- rhombohedral Sc4CoAu2Ga intermetallic (space group R-3m): r2SCAN meta-GGA elastic constant C33 183.9 GPa, elastic constant C44 34.42 GPa, Poisson's ratio (Hill average) 0.348, longitudinal speed of sound in a polycrystal 4.455 km/s, transverse speed of sound in a polycrystal 2.150 km/s, elastic Debye temperature 273.5 K
- PbZrN2 (space group R-3m): vdW-DF3-opt2 elastic constant C33 305.4 GPa, elastic constant C44 77.42 GPa, Poisson's ratio (Hill average) 0.241, longitudinal speed of sound in a polycrystal 5.536 km/s, transverse speed of sound in a polycrystal 3.233 km/s, elastic Debye temperature 435.3 K
- hexagonal Nb2Mn3Pt intermetallic (space group P63/mmc): DFT (PBEsol) elastic constant C33 413.0 GPa, elastic constant C44 104.3 GPa, Poisson's ratio (Hill average) 0.315, longitudinal speed of sound in a polycrystal 6.139 km/s, transverse speed of sound in a polycrystal 3.191 km/s, elastic Debye temperature 446.6 K
- tetragonal ordered Mg0.5Cd0.5Se (space group I-42d): HSE06 hybrid DFT elastic constant C33 63.80 GPa, elastic constant C44 24.38 GPa, Poisson's ratio (Hill average) 0.347, longitudinal speed of sound in a polycrystal 4.039 km/s, transverse speed of sound in a polycrystal 1.952 km/s, elastic Debye temperature 216.3 K
- tetragonal Rh4Zn3Bi intermetallic (space group I4/mmm): DFT (PBEsol) elastic constant C33 270.5 GPa, elastic constant C44 80.64 GPa, Poisson's ratio (Hill average) 0.330, longitudinal speed of sound in a polycrystal 4.882 km/s, transverse speed of sound in a polycrystal 2.458 km/s, elastic Debye temperature 337.2 K
- Hf5Fe4Al (space group P4/mmm): DFT-LDA elastic constant C33 197.3 GPa, elastic constant C44 67.02 GPa, largest spin moment on one atom 0.248 μB, Poisson's ratio (Hill average) 0.344, longitudinal speed of sound in a polycrystal 4.495 km/s, transverse speed of sound in a polycrystal 2.189 km/s
- trigonal barium nickel lithium silicide Ba2NiLi3Si2 (space group P3m1): DFT (PBEsol) elastic constant C33 69.02 GPa, elastic constant C44 5.61 GPa, Poisson's ratio (Hill average) 0.320
- tetragonal barium cadmium oxide Ba2CdO3 (space group I4/mmm): vdW-DF-C09 elastic constant C33 135.7 GPa, elastic constant C44 25.38 GPa, Poisson's ratio (Hill average) 0.301, longitudinal speed of sound in a polycrystal 4.325 km/s, transverse speed of sound in a polycrystal 2.305 km/s, elastic Debye temperature 290.5 K
- tetragonal V5Ru3 intermetallic (space group P4/mmm): DFT (PBEsol) elastic constant C33 417.7 GPa, elastic constant C44 103.2 GPa, Poisson's ratio (Hill average) 0.321, longitudinal speed of sound in a polycrystal 6.716 km/s, transverse speed of sound in a polycrystal 3.446 km/s, elastic Debye temperature 488.6 K
- La2CdZnP2O2 (space group P-4m2): BEEF-vdW elastic constant C33 87.30 GPa, elastic constant C44 23.01 GPa, Poisson's ratio (Hill average) 0.281, longitudinal speed of sound in a polycrystal 4.370 km/s, transverse speed of sound in a polycrystal 2.412 km/s, elastic Debye temperature 297.2 K
- LiIrSn2O6 (space group R3), on the lattice of LiIrPb2O6: DFT (PBEsol) elastic constant C33 86.08 GPa, elastic constant C44 54.44 GPa, Poisson's ratio (Hill average) 0.170, longitudinal speed of sound in a polycrystal 4.409 km/s, transverse speed of sound in a polycrystal 2.781 km/s, elastic Debye temperature 392.6 K
- tetragonal ScPt6Zn intermetallic (space group P4/mmm): DFT (PBEsol) elastic constant C33 331.7 GPa, elastic constant C44 127.3 GPa, Poisson's ratio (Hill average) 0.314, longitudinal speed of sound in a polycrystal 4.566 km/s, transverse speed of sound in a polycrystal 2.377 km/s, elastic Debye temperature 321.3 K
- Cu4RuAl5 (space group P4/mmm): r2SCAN meta-GGA elastic constant C33 227.7 GPa, elastic constant C44 111.2 GPa, Poisson's ratio (Hill average) 0.288, longitudinal speed of sound in a polycrystal 6.281 km/s, transverse speed of sound in a polycrystal 3.427 km/s, elastic Debye temperature 483.6 K
- TiNb2AlC2 (space group P63/mmc): r2SCAN meta-GGA elastic constant C33 345.1 GPa, elastic constant C44 155.1 GPa, Poisson's ratio (Hill average) 0.220, longitudinal speed of sound in a polycrystal 8.006 km/s, transverse speed of sound in a polycrystal 4.799 km/s, elastic Debye temperature 671.0 K
- hexagonal ZrAgGa intermetallic (space group P63/mmc): HSE06 hybrid DFT elastic constant C33 123.6 GPa, elastic constant C44 52.53 GPa, Poisson's ratio (Hill average) 0.302, longitudinal speed of sound in a polycrystal 4.750 km/s, transverse speed of sound in a polycrystal 2.529 km/s, elastic Debye temperature 318.8 K
- tetragonal lithium magnesium aluminum selenide LiMg2AlSe4 (space group I-4): r2SCAN meta-GGA elastic constant C33 60.74 GPa, elastic constant C44 26.04 GPa, Poisson's ratio (Hill average) 0.316, longitudinal speed of sound in a polycrystal 4.607 km/s, transverse speed of sound in a polycrystal 2.388 km/s, elastic Debye temperature 273.6 K